Computed values

Br3 Ga1 Y3 [Pm-3m]; phonons alone in r2SCAN, at 300 K; electron λ_mfp (300 K, r2SCAN) 12.8 nm
H2 Hg1 Sc2 [I4/mmm]; phonons alone in r2SCAN, at 300 K; electron λ_mfp (300 K, r2SCAN) 6.5 nm
Bi1 Mg7 [P-6m2]; phonons alone in r2SCAN, at 300 K; electron λ_mfp (300 K, r2SCAN) 8.4 nm
Ge1 Hf1 Te1 [P4/nmm]; phonons alone in r2SCAN, at 300 K; electron λ_mfp (300 K, r2SCAN) 17.8 nm
Ge3 La1 Os1 [I4mm]; phonons alone in r2SCAN, at 300 K; electron λ_mfp (300 K, r2SCAN) 6.5 nm
Rh3InPbS2 [R-3m]; phonons alone in r2SCAN, at 300 K; electron λ_mfp (300 K, r2SCAN) 8.3 nm
N2 S1 Sc3 [P-3m1]; phonons alone in r2SCAN, at 300 K; electron λ_mfp (300 K, r2SCAN) 13.2 nm
Sc2B2S [R-3m]; phonons alone in r2SCAN, at 300 K; electron λ_mfp (300 K, r2SCAN) 10.9 nm
RbIn4 [I4/mmm]; phonons alone in r2SCAN, at 300 K; electron λ_mfp (300 K, r2SCAN) 9.8 nm
N6 V2 Y3 [I4/mmm]; phonons alone in r2SCAN, at 300 K; electron λ_mfp (300 K, r2SCAN) 4.9 nm
N1 Pd1 Ti2 [P6_3/mmc]; phonons alone in r2SCAN, at 300 K; electron λ_mfp (300 K, r2SCAN) 3.6 nm
rhodium ditelluride [Pnma]; phonons alone in r2SCAN, at 300 K; electron λ_mfp (300 K, r2SCAN) 7.8 nm
Ir1 Mg1 Sb1 [F-43m]; phonons alone in r2SCAN, at 300 K; electron λ_mfp (300 K, r2SCAN) 6.9 nm
H1 La1 Si1 [Cmcm]; phonons alone in r2SCAN, at 300 K; electron λ_mfp (300 K, r2SCAN) 12.8 nm
La1 N2 Zr1 [R-3m]; phonons alone in r2SCAN, at 300 K; electron λ_mfp (300 K, r2SCAN) 6.7 nm
Li2NiSn2 [I41/amd]; phonons alone in r2SCAN, at 300 K; electron λ_mfp (300 K, r2SCAN) 10.0 nm